We ran DFT-LDA on ordered Si₀.₇₅Ge₂.₂₅N₄ (P1, #1) and found that its enthalpy of mixing ΔH_mix from the P31c end members Ge₃N₄ and Si₃N₄ is -0.119 meV atom⁻¹.